DFT results

compound & functional & remark & thermochemical threshold E$_{th}$(0 K) [eV] \\
\hline
fragmentation of a free Cu(PH$_{3}$) molecule into PH$_{3}$⁺ + Cu⁻ by inelastic electron scattering & ωB97M-V//ωB97X-D3(BJ) & not checked against measurements & 9.17 \\
gas-phase dissociative electron attachment e⁻ + Mg(OH)(OtBu) → Mg(OH) + OtBu⁻ & r²SCAN-D4//ωB97X-D3(BJ) & not checked against measurements & 2.16 \\